tetragonal CaZnGa3 (I-4m2) was studied in HSE, where its density of states within about 0.4 eV of the Fermi level equals 0.182 states/eV per atom.
the tetragonal CsAuH3 (100) surface (I4/mmm) (6.2 Å thick film) was studied in GGA-PBEsol, where its surface energy equals 0.2 J/m².